{"compound": "MgGa2SeS2Te", "space_group": "P1", "method": "r2SCAN meta-GGA", "Γ-point frequency of the computational cell's topmost phonon branch [1/cm]": 336.9, "energy relative to the composition-weighted average of MgGa2Se3Te and MgGa2S3Te in their P1 forms [meV atom⁻¹]": 1.206}
{"compound": "Sc2TiNbO7", "space_group": "Cm", "method": "r2SCAN meta-GGA", "remark": "doubtful: a missing or small moment may come from starting with too little spin, or none", "near-Fermi-level density of states (DOS, window half-width ≈ 0.4 eV) [states/eV per atom]": 0.310}